formula & symmetry & system & theory & result & experiment \\
\hline
orthorhombic rubidium scandium gallium fluoride RbScGaF₇ & Amm2, orthorhombic & +2.4% uniaxial strain along [001] & MACE-MPA-0 (machine-learned potential) & energy relative to the unstrained cell 1.861 meV/atom; uniaxial stress, positive in tension 1.697 GPa & - \\
monoclinic Cl4 Mo1 O1 Tl1 & C2, monoclinic & - & HSE & magnetic moment 0.1 μB/atom & - \\
monoclinic Mg2 O7 P2 & P2₁/c, monoclinic & on the lattice of Fe2P2O7 & SCAN & electron effective mass 0.46 m_e & - \\
Fe14CoCd & Cmmm & - & PET-OMat-S (machine-learned potential) & shear modulus (Hill average) 68.88 GPa; Young's modulus (Hill average) 177.0 GPa; Poisson's ratio (Hill average) 0.285; longitudinal speed of sound in a polycrystal 5.290 km/s; transverse speed of sound in a polycrystal 2.901 km/s; elastic Debye temperature 419.6 K & - \\
monoclinic C₂₀H₈Cl₄N₂ & P2₁/c, monoclinic & at 4 GPa & rVV10 & lowest optical phonon at the zone centre (negative if imaginary) 36.62 cm⁻¹ & - \\
CrB-type ScSi & Cmcm & at 4 GPa & MS1 & calculated band gap 0.0 eV & ScSi (Cmcm) at ambient pressure: band gap = 0 eV (metallic, no gap) \\
orthorhombic Pd-Ag-Sn compound Pd₂Ag₂Sn₃ & Amm2, orthorhombic & - & HSE & density of states within about 0.2 eV of the Fermi level 0.374 states/eV per atom & - \\
trigonal tin silicide Sn₉Si₇ & P3m1, trigonal & at 4 GPa & r²SCAN & calculated band gap 0.0 eV & - \\